Crystal	Space group	Case	Method	Full width at half maximum of the emission band at 300 K for electron capture at charge -2 [eV]
YSrF₅	C2/c	yttrium-site vacancy	r2SCAN with HSE06 band edges	1.05